Simulation summary

We ran MACE-MPA-0 (machine-learned potential) on a neutral Pt-on-Ti antisite in TiCo2Pt [P42/mmc] (32-atom cell, from the pure elements) and found that its formation energy is 2.31 eV.

We ran HSE06 on a neutral tungsten vacancy defect (next to 2 Ti and 6 W) in monoclinic Ti3W5 [C2/m] (tungsten-rich, 24 atoms/cell) (remark: doubtful: it includes the strain energy of another functional's geometry) and found that its formation energy is 3.90 eV.

We ran MACE-MPA-0 (machine-learned potential) on neutral antisite tantalum on the niobium sublattice in tetragonal Co8Nb2TaTi [P-4m2] (24 atoms per supercell, pure elements as reference) and found that its formation energy is -0.19 eV.

We ran PBEsol on a neutral thallium vacancy defect (next to 5 K, 1 Na and 6 Tl) in rhombohedral K8Na3Tl13 [R-3m] (24 atoms per supercell, pure elements as reference) and found that its formation energy is 0.93 eV.

When a neutral Cu-on-W antisite (14-fold site) in WCu4 [Pm] (30-atom cell, Cu-rich) is calculated with BEEF-vdW (remark: doubtful: it includes the strain energy of another functional's geometry), the formation energy is 0.70 eV.

We ran SOGGA on a neutral carbon vacancy defect in C2Ti3Zn MAX phase (48 atoms per supercell, pure elements as reference) (remark: doubtful: it includes the strain energy of another functional's geometry) and found that its formation energy is 2.38 eV.

When a neutral Mn vacancy in RbCuMnTe2 [Imm2] (30-atom cell, from the pure elements) is calculated with SOGGA (remark: doubtful: it includes the strain energy of another functional's geometry), the formation energy is 0.87 eV.

We ran SevenNet-l3i5 (machine-learned potential) on a neutral barium vacancy defect in cubic Ba2CdO6Te [Fm-3m] (30 atoms per supercell, pure elements as reference) and found that its formation energy is 8.52 eV.